Calculated properties

Calculations on tetragonal In₂GaAs₃(100) surface (space group I-4m2) (4.2 Å thick film) with PBEsol yield an average nearest-neighbor distance ⟨d_NN⟩ of 2.510 Å, a distance between the top and bottom atomic planes of the slab of 2.972 Å and a minimum interatomic distance of 2.414 Å.